The etch step PF3(g) → F (on 1 Si) + PF2 (on 1 C) (PF3 breaking its P-F bond) on bare 4H-SiC(11-20) (1.07 nm² cell) was studied in r²SCAN+rVV10 (remark: not checked against measurements), where its adsorption energy before reaction (negative if bound) equals -0.85 eV and its reaction energy (from the separated reactants to the product) equals -2.67 eV.
heavily doped ZnSe (F-43m) with 1.56% substitution of Zn by Li ([Li] = 3.4×10²⁰ cm⁻³) (neutral dopants in a periodic supercell, undoped r2SCAN lattice parameters, without SOC) was studied in DFT (r2SCAN) (remark: the same calculation in HSE06 missed its lab check), where its computed change in the band gap (undoped host with as many holes in jellium) equals 0.009 eV, its rise of the absorption edge (undoped host with as many holes in jellium) equals 0.195 eV, its optical effective mass (undoped host with as many holes in jellium) equals 0.682 m_e and its unscreened plasma energy (undoped host with as many holes in jellium) equals 0.833 eV.
Within DD-PBE0 on HSE06 geometries, the oxygen–boron complex (O_As–B_Ga) in gallium(III) arsenide (GaAs) (charge 0, spin 1/2, about C3v symmetry, nucleus: Ga with 4 As at 2.46 Å, 7.62 Å from the atom with the most spin, mean of 3 alike) (remark: this charge is never the stable one) is found to have a net spin on the atom (in its Voronoi cell) of 0.006 electrons.
RhF6 adsorbed on Si-terminated MnP-type RhSi(011) (axes b < a < c) precovered with 7.6 CH3 per nm² (1.58 nm² cell) was studied in rev-vdW-DF2 (remark: the layer rearranges into a higher form than its reference, and a lower one may exist; the search may have missed a lower arrangement of the layer), where its net Bader charge on the adsorbate equals -2.33 e, its work function change on adsorption equals 1.49 eV and its highest harmonic wavenumber of the adsorbate equals 597 cm-1.
Within PBEsol on HSE06 geometries, the yttrium–titanium complex (Y_Hf–Ti_Hf) in monoclinic hafnia (0 charge state, S = 1/2, symmetry close to C1) (remark: a lower, rearranged state exists) is found to have a net spin on all the Hf atoms of -0.02 electrons, a net spin on all the O atoms of 1.03 electrons, a net spin on all the Ti atoms of -0.02 electrons and a net spin on all the Y atoms of 0.01 electrons.
Within hybrid DFT (HSE06), the magnesium–magnesium complex (Mg_B–Mg_B) in c-boron nitride (charge 0, spin 1, about C2v symmetry, nucleus: N with 4 B at 1.53 to 1.58 Å, 4.83 Å from the atom with the most spin, mean of 2 alike) (remark: probably depends on the cell's size) is found to have a principal ¹⁴N hyperfine value (smallest in size) of 0.14 MHz, a principal ¹⁴N hyperfine value (middle in size) of 0.23 MHz, a principal ¹⁴N hyperfine value (largest in size) of 5.93 MHz and a core-polarization part of the isotropic ¹⁴N hyperfine coupling of -1.94 MHz.
An Al atom (bonded to 2 C and Cl, and to F of the surface) of intact adsorbed AlMe2Cl on β-Si3N4(0001) with 6.0 F and 6.0 NH per nm² (0.67 nm⁻² coverage) was studied in r²SCAN+rVV10, where its bond length Al-C equals 1.94 Å, its bond length Al-Cl equals 2.17 Å, its bond length Al-F (to the surface) equals 1.97 Å and its height above the adsorbate-free surface's top heavy atom equals 1.9 Å.
Within optB88-vdW//rev-vdW-DF2, the reaction Ni(CH2CHCH2)(Cp)* → Ni(Cp)* + CH2CHCH2* on Al/Ni-terminated NiAl(110) precovered with 22.4 Ni per nm² (0.94 nm² cell) (remark: the same calculation in rev-vdW-DF2 missed its lab check on clean surfaces' barriers; the surface itself rearranges; the layer rearranges into a higher form than its reference, and a lower one may exist; only an estimate, as no saddle converged) is found to have an energy of the transition state relative to the gas-phase reactant of -3.06 eV.
Within transition-state theory on r²SCAN+rVV10, a single In adatom at a close-packed step of Ir(100) (remark: this method missed its lab check on barriers) is found to have a rate per path of hopping on the terrace (25 °C) of 190 s⁻¹, a rate per path of hopping on the terrace (100 °C) of 22000 s⁻¹, a rate per path of hopping on the terrace (250 °C) of 5.1e+06 s⁻¹ and a rate per path of hopping on the terrace (400 °C) of 1e+08 s⁻¹.
subsurface interstitial F under the N-terminated ε-TaN(10-11) surface (1.2 F atoms/nm², most stable site 2.15 to 4.3 Å deep) was studied in rev-vdW-DF2, where its largest displacement of a host atom equals 0.16 Å and its strain energy of the host lattice equals 0.83 eV.
Within optB88-vdW//rev-vdW-DF2, SiCl4 adsorbed on the Si-terminated (112) surface of tetragonal WSi2 precovered with Si at 14.5 nm⁻² (surface cell area 1.24 nm²) (remark: the same calculation in rev-vdW-DF2 missed its lab check on clean surfaces; an adsorbed state may be short-lived; the search may have missed a lower arrangement of the layer) is found to have an adsorption energy (negative if bound) of -0.53 eV and a change in adsorption energy from the clean surface (positive if weaker) of -0.01 eV.
a shorted capacitor of polar (Pca21) Hf0.5Zr0.5O2 (001) between RuAl(110) electrodes (8 cation planes thick, ordered alloy, CsCl-type RuAl strained to fit the film, abrupt single-domain model, polarization counted from cubic fluorite, with 1 O removed for each outermost cation at its top interface) was studied in LDA on r²SCAN+rVV10 geometries (remark: not checked against measurements; a band edge may be pinned at the Fermi level), where its difference between the polarities in the two interfaces' mean electron barrier (polarized up minus down) equals -0.62 eV.
The zirconium–nitrogen complex (Zr_La–N_O) in A-type lanthana (charge +3, spin 1/2, on the O site with 4 La at a mean 2.39 Å, about C1 symmetry, nucleus: O with 1 N at 1.36 Å and 5 La at 2.61 to 2.94 Å, 1.36 Å from the atom with the most spin) was studied in r²SCAN on HSE06 geometries, where its quadrupole coupling eQVzz/h of ¹⁷O equals -10.3 MHz and its net spin on the atom (in its Voronoi cell) equals 0.223 electrons.
gaseous BCl2(iPr-amd)⁻ (doublet, anion of: dichloro(N,N'-diisopropylacetamidinato)borane) was studied in ωB97X-D3(BJ), where its highest Hirshfeld spin population on one Cl atom equals 0.02 and its Hirshfeld spin population on the N,N'-diisopropylacetamidinato ligand equals 0.95.
Within DFT (r2SCAN), a Si dangling bond (backed by two Si and one O) with added Br near the interface of HfO2/SiO2 on Si(001) (0.5 Å into the Si from interface 4, the lower (001) face of Si against SiO2) (remark: one site in one model; the site was built around H, so may be tight; a lower structure may be missing; its depth differs with its charge; not checked against measurements) is found to have a passivation reaction energy (negative if exothermic) exchanging atoms with Br2 molecules (Fermi level at mid-gap of Si) of -2.70 eV and a passivation reaction energy (negative if exothermic) from HBr, releasing 1/2 H2 (Fermi level at mid-gap of Si) of -2.16 eV.
Within LAK on r²SCAN geometries, an O atom (bonded to 2 In and 1 Ga at 1.83 to 2.20 Å) in amorphous oxide of In and Ga in the atomic ratio 1:2 (no defects, quench #3) (remark: such values missed their lab check; a learned potential made the glass) is found to have a quadrupole coupling C_Q of ¹⁷O of 4.82 MHz.
A substitutional selenium atom in diamond (carbon) (total magnetic moment 1 μB for q = +1 and 0 μB for q = 0) was studied in HISS (remark: such barriers missed their lab check, and real ones can be far lower), where its Marcus capture barrier (electron capture at charge +1) equals 0.65 eV.
Within DFT (r2SCAN), the oxygen–hafnium complex (O_i–Hf_Al) in alpha-aluminum oxide in R-3c, #167 (lowest-energy structure taken separately for each charge) (remark: not checked against measurements) is found to have a relaxation volume (charge +1, Fermi level at the valence band top) of 19.4 Å³, a relaxation volume (charge +1, Fermi level at the conduction band bottom) of 27.4 Å³, a slope of the formation energy with tensile biaxial strain in the (001) plane (charge +1, Fermi level at the valence band top) of -450 meV/%, a slope of the formation energy with tensile strain under uniaxial stress along [100] (charge +1, Fermi level at the valence band top, minimum over orientations) of -294 meV/% and a slope of the formation energy with tensile strain under uniaxial stress along [100] (charge +1, Fermi level at the valence band top, maximum over orientations) of -42 meV/%.
Within DFT (r2SCAN), monolayer CuInP2Se6 in the CuInP2S6 structure (at -4% biaxial strain, in a form with the mobile ion in the middle plane, moved towards the other metal, on the polar form's lattice) (remark: not checked against measurements) is found to have an energy relative to the polar form of 10.08 meV per 10-atom cell.
An In atom (bonded to 6 O; 3.84 Å from the defect) at an O vacancy with one H 3.8 Å away (charge -1; as H on metal; the missing O was bonded to 1 Ga and 2 Zn; the metals nearest to the vacant site are In at 1.6 Å, In at 1.8 Å, Zn at 1.9 Å, Zn at 3.5 Å and In at 3.6 Å) in a-In–Ga–Zn–O with cation ratio In:Ga:Zn = 5:1:3 was studied in LAK on r²SCAN geometries (remark: such values missed their lab check, which had only other elements; a learned potential made the glass; it may ionize in a larger cell; metals trap two of the electrons, and in HSE06 such forms are almost never as stable as charge +1), where its quadrupole coupling C_Q of ¹¹⁵In equals -203 MHz.
the reaction Cu(dmap)2* → Cu(dmap)* + dmap* on Al/Cu-terminated θ-CuAl2(101) (dmap: 1-dimethylamino-2-propoxide) was studied in harmonic transition-state theory on optB88-vdW//rev-vdW-DF2 (remark: the same calculation in rev-vdW-DF2 missed its lab check on barriers; a bond is so stretched that an adsorbate may be little more than its pieces; it probably has a faster way to split), where its log10 of the forward rate constant in s⁻¹ (200 °C) equals 9.9, its log10 of the forward rate constant in s⁻¹ (300 °C) equals 10.3 and its log10 of the forward rate constant in s⁻¹ (400 °C) equals 10.6.
the aqueous cleavage of the Cd-Te bond of Cd(OH)(H2O)2-TeH (a cluster model of CdTe) by water (3 further explicit waters, in pure water, hydrolysis) was studied in ωB97M-V/SMD//B3LYP-D4 (remark: this method missed its lab check; a structure keeps a stray imaginary mode; includes the metal's uptake of water; the metal may hold too few waters), where its Gibbs energy of the reactant complex relative to the separated reactants (25 °C) equals -4.1 kJ/mol, its Gibbs energy of the transition state relative to the separated reactants (Cd-Te breaks, 25 °C) equals 54.2 kJ/mol and its Gibbs energy of the product complex relative to the separated reactants (25 °C) equals 44.4 kJ/mol.
Within hybrid DFT (HSE06), a gold-on-silicon substitution in zinc-blende SiGe in F-43m, #216 (an ordered alloy, charge +1, spin 1, about C1 symmetry, nucleus: Si with 4 Ge at 2.38 to 2.42 Å, 3.98 Å from the atom with the most spin) (remark: the ground state is unsure; the isotropic part lacks core polarization) is found to have an isotropic ²⁹Si hyperfine coupling a of -5.02 MHz and an axial ²⁹Si hyperfine coupling b (A∥ = a + 2b) of -1.85 MHz.
the aqueous conversion of [TeO2(C2H3O2)(OH)3]²⁻ (octahedral, singlet, ligand bound by 1 carboxyl O) to [TeO3(C2H3O2)(OH)]²⁻ (trigonal bipyramidal, singlet, ligand bound by 1 carboxyl O) (balanced by liquid water; ligand, in any protonation state: acetate) was studied in ωB97M-V/SMD//B3LYP-D4 with no outer waters (remark: not checked against measurements), where its standard Gibbs energy change at 25 °C equals 8.1 kJ/mol.
Within r²SCAN+rVV10, zinc blende GaN with Zn on 8.33% of the cation sites and Ge on 8.33% of the cation sites (stress-free, one quasi-random Ga40Zn4Ge4N48 cell) is found to have an effective coordination number of Ga of 4.0, a mean bond length of Ga of 1.942 Å, an effective coordination number of Ge of 4.0, a mean bond length of Ge of 1.877 Å, an effective coordination number of Zn of 4.0 and a mean bond length of Zn of 2.012 Å.
Within rev-vdW-DF2 on r²SCAN+rVV10 geometries, one Au atom on free-standing monolayer 1H-MoS2 with two S vacancies, one in each face and as close as they can be, at 6% biaxial tension (remark: the same calculation in r2SCAN+rVV10 missed its lab check) is found to have a binding energy (at its deepest site, against the free atom, positive if bound) of 3.60 eV, an energy relative to the free atom (at the transition state for passing through) of -3.36 eV, an energy relative to an adatom on the pristine sheet (at its deepest site) of -2.69 eV and an energy relative to an adatom on the pristine sheet (at the transition state for passing through) of -2.44 eV.
Within HSE06 on r²SCAN+rVV10 geometries, an unsupported (010) nanosheet comprising 8 cationic layers of orthorhombic Pbcn-ZrO2 (Miller indices referred to a 5.0 × 5.6 × 5.2 Å cell, clean surface) (remark: not checked against measurements; the Pbcn crystal isn't quite a minimum; it may have no barrier to the lower form; only metastable; the k-mesh can miss a band edge) is found to have an ionisation energy (mean of both faces) of 5.21 eV, an electron affinity (mean of both faces) of 1.25 eV and a computed band gap (counting any surface states) of 3.97 eV.
The band of the wag of SH2 bonded to Zn (mixed with the rock of SH2 bonded to Zn; the higher in wavenumber of 2 such; 2 modes per cell) at the reacting site before the step S-H* + MoO2Cl2 → S-MoO2Cl* + HCl on ZB ZnS(110) at a coverage of 1 H2S per top-layer Zn (2/3 as H2S*, 1/3 as SH* + H*) (cell area 1.2 nm²) was studied in r²SCAN+rVV10 (remark: not checked against measurements), where its infrared intensity (per cell, field normal to the surface) equals 0.1 km/mol.
a vacuum-separated Hf0.5Zr0.5O2 (100) slab containing 6 cation planes and constructed from the non-centrosymmetric orthorhombic structure (space group Pca2_1) (polar axis c, Hf and Zr in alternate planes, 1×2 cell, bare, doped with 1 Ta for Hf and 1 N for O per 51 Å² cell, dopants in the outermost cation layer at the face with the lower vacuum level before doping) was studied in LDA on r²SCAN+rVV10 geometries (remark: not checked against measurements; the doped film is only metastable), where its solution energy (taking up monoclinic TaON and giving off monoclinic HfO2) equals -0.054 eV per Ta and its change on doping in the vacuum-level step (face with the higher vacuum level before doping minus face with the lower vacuum level before doping) equals 0.23 eV.
An Al atom (bonded to 1 F at 1.73 Å and 3 O at 1.77 to 1.80 Å; bonded to the added F; 1.3 Å into the amorphous Al2O3 from the interface) at an O vacancy with added H and F (charge +2; 1.5 Å into the amorphous Al2O3 from the interface) in a stack of amorphous Al2O3 on amorphous In3GaZn2O8 was studied in r²SCAN ΔSCF on HSE06 geometries (remark: atoms' shifts narrowly missed their lab check; one small model of the interface; includes a wider rearrangement of the stack; the frozen core made Al's shifts 12% off in test molecules), where its core-level Al 2p binding-energy shift (relative to the same atom without the defect) equals 0.75 eV.
Within transition-state theory on rev-vdW-DF2//r²SCAN+rVV10, the etch step CH2F2(g) → CH2F (on 1 O and 1 Sr) + F (on 2 Sr), with the surface's Ti-O and Sr-O parted (CH2F2 breaking its C-F bond) on adsorbate-free, SrO-terminated (001) slab of tetragonal SrTiO3 (1.21 nm² surface cell) (remark: not checked against measurements) is found to have a log10 of the rate of crossing the barrier in s⁻¹ (from the gas at 1 Torr, per free site, 25 °C) of -19.9, a log10 of the rate of crossing the barrier in s⁻¹ (from the gas at 1 Torr, per free site, 250 °C) of -10.6, a log10 of the rate of crossing the barrier in s⁻¹ (from the gas at 1 Torr, per free site, 600 °C) of -5.4, a log10 of the rate constant of crossing the barrier in s⁻¹ (from the adsorbed state, 25 °C) of -16.3, a log10 of the rate constant of crossing the barrier in s⁻¹ (from the adsorbed state, 250 °C) of -4.0 and a log10 of the rate constant of crossing the barrier in s⁻¹ (from the adsorbed state, 600 °C) of 2.6.
Interstitial silicon (Si_i) diffusion in divanadium nitride (V2N) in P-31m, #162 was studied in DFT (r2SCAN), where its Bader charge of Si (in the lowest state) equals -0.96 e, its magnetic moment of Si (in the lowest state) equals 0 μB, its relaxation volume (in the lowest state) equals 15.6 Å³ and its shortest Si-V distance (in the lowest state) equals 2.16 Å.